Simulation summary

reaction Mo(PhMe)* → Mo(cyclo[C(CH2)CHCHCHCHCH])* + H* on Mo(110) by r2SCAN+rVV10//rev-vdW-DF2 (remark: the same calculation in rev-vdW-DF2 missed its lab check) -> activation energy from the adsorbed reactant 0.47 eV
the reaction SiH2OH* → SiH2* + OH* on Ru(10-15) by r2SCAN+rVV10//rev-vdW-DF2 (remark: the same calculation in rev-vdW-DF2 missed its lab check; a bond is so stretched that an adsorbate may be little more than its pieces; the barrier may be far too high, as the path may not begin at the reactant's lowest pose) -> activation energy from the adsorbed reactant 1.15 eV